Si(100)-(2×1), with one OH and one H on each dimer, and every OH on the same side of the row, band of the bend of OH bonded to Si (2 modes per cell) at the reacting site before the step O-H* + MoO2Cl2 → O-MoO2Cl* + HCl, 1.2 nm² cell
functional: r2SCAN+rVV10
ω$_{harm}$ (intensity-weighted mean): 894 1/cm
harmonic band position after H → D exchange: 653 1/cm

alpha-quartz silicon(IV) oxide, C substituting for O adjacent to C substituting for Si ($\mathrm{C_{O}}$–$\mathrm{C_{Si}}$), charge +1, C1 symmetry, local vibrational mode: the highest of 3
functional: PBEsol at r2SCAN's lattice
remark: its lab check passed, but had no case like this
harmonic wavenumber ν̃: 1482 1/cm